Computed values

Q: What does DFT-LDA give for Ca2Mo2NO5 (P4/mmm) (on the lattice of Sr2Mo2NO5)?
A: The density of states within about 0.2 eV of the Fermi level is 0.250 states/eV per atom.

Task: estimate the HSE06 hybrid DFT result for trigonal BeCaAsH (P3m1).
Answer: volume 14.5 Å³ per atom